Computed values

[learned potential, on a structure that it relaxed and DFT didn't] hexagonal LaCuSn intermetallic in P6_3/mmc, (10-12) surface: H adsorption energy from a machine-learned potential (structure relaxed with the same potential) = -1.05 eV, C adsorption energy from a machine-learned potential (structure relaxed with the same potential) = 2.15 eV, MLIP adsorption energy of CH3 (MLIP-relaxed structure) = -0.28 eV
[r2SCAN] cubic MgPd2Pb intermetallic in Fm-3m: theoretical VBM–CBM gap = 0.0 eV
[PBE] cubic ZrHg3 intermetallic in Pm-3m: net magnetic moment μ = 0.0 μB per atom
[r2SCAN] orthorhombic copper magnesium fluoride CuMgF4 in Cmmm: ρ = 4.00 g/cm^3, energy relative to competing phases = 48 meV/atom, energy of cohesion = 4.31 eV/atom